Computed values

| Compound | Symmetry | System | Method | Remark | Result |
|---|---|---|---|---|---|
| orthorhombic ZnSiN2 | Pna21 | -1% uniaxial strain along [001] | PBEsol | - | directionally averaged hole effective mass (harmonic mean) 1.137 mₑ; strain energy per atom 1.378 meV per atom; axial stress under uniaxial loading (tensile positive) -3.905 GPa |
| Ag2Br4Pd | No. 123 | - | AM05 | doubtful: the gap is so narrow that the bands may be inverted | directionally averaged hole effective mass (harmonic mean) 0.842 mₑ |
| AgO3Ta | No. 167 | +1.5% strain along the [0001] axis, no transverse cell relaxation | LDA | - | directionally averaged hole effective mass (harmonic mean) 1.611 mₑ; strain energy per atom 2.307 meV per atom; axial stress under uniaxial loading (tensile positive) 4.257 GPa |
| O6Pb2SnTi | No. 123 | - | AM05 | - | directionally averaged hole effective mass (harmonic mean) 0.471 mₑ |
| ordered ZnSe0.5Te0.5 | No. 156 | uniaxial strain ε = -3.6% along [0001] | PBE | - | directionally averaged hole effective mass (harmonic mean) 0.252 mₑ; strain energy per atom 9.660 meV per atom; axial stress under uniaxial loading (tensile positive) -3.133 GPa |
| Al2LaO6Y | No. 123 | shear strain of +2.25% between the [110] and [001] directions | PBE | doubtful | directionally averaged hole effective mass (harmonic mean) 0.857 mₑ |
| ordered WS1.5Se0.5 | No. 8 | - | PBE+D3(BJ) | - | directionally averaged hole effective mass (harmonic mean) 0.670 mₑ |
| Al3GaIn2P6 | No. 115 | - | optB88-vdW | - | directionally averaged hole effective mass (harmonic mean) 0.269 mₑ |